First-principles data

- rhombohedral Sb2Se2Te (#160): r2SCAN+D3(BJ) (remark: without LO-TO splitting) highest zone-center phonon 196 cm-1
- CaCu2SiS4 (I-42m): DFT (LDA) (remark: without LO-TO splitting) highest zone-center phonon 525 cm-1
- CuBC4N4 (P-43m), -1.2% biaxial strain in the (111) plane: r2SCAN+D3(BJ) (remark: without LO-TO splitting) highest zone-center phonon 2326 cm-1
- Mg2Mn5STe6 (R3m), on the lattice of Mg2Zn5STe6: DFT (PBEsol) (remark: without LO-TO splitting) highest zone-center phonon 368 cm-1
- trigonal VInCaF6 (#149): DFT (PBEsol) (remark: without LO-TO splitting) highest zone-center phonon 491 cm-1
- trigonal TiCdSeO6 (#149): DFT (PBEsol) (remark: without LO-TO splitting) highest zone-center phonon 681 cm-1
- tetragonal Ga4Ni3CoGe4 (#121): DFT (PBEsol) (remark: without LO-TO splitting) highest zone-center phonon 267 cm-1
- monoclinic palladium(II) selenite (#11), (001) in-plane biaxial strain of -1.6%: r2SCAN+rVV10 (remark: without LO-TO splitting) highest zone-center phonon 775 cm-1